alpha-aluminum oxide, Cu–La complex (Cu(i)–La(Al)), charge 0, spin 1/2, about C1 symmetry, nucleus: Al with 5 O at 1.81 to 1.99 Å and 1 Cu at 2.17 Å, 2.17 Å from the atom with the most spin
functional: DD-PBE0 on HSE06 geometries
remark: this charge is never the stable one
²⁷Al CQ: -12.5 MHz
net spin within the atom's Voronoi cell: 0.206 electrons